Calculated properties

1. AgCuBr2 (space group P3m1), (11-20) surface, 8.3 Å film: DFT (PBEsol) electron affinity 4.09 eV
2. HfSSe, atomically thin sheet: SCAN (remark: doubtful) electron affinity 5.64 eV